DFT results

| Compound | Case | Method | Remark | Harmonic wavenumber [cm-1] |
|---|---|---|---|---|
| a-SiO2 terminated by OH at an areal density of 4.1 nm⁻² | band of the wag of CH2 bonded to two C (one mode per cell) at the reacting site before the step O-H* + O-Si(nPr)Cl2* → (O)2Si(nPr)Cl* + HCl (earlier: Si(nPr)Cl3 binds at O-H and loses Cl as HCl), cell covering 1.5 square nanometres | rev-vdW-DF2 | such values missed their lab check in r2SCAN+rVV10; one small patch, and a learned potential made the glass | 1319 |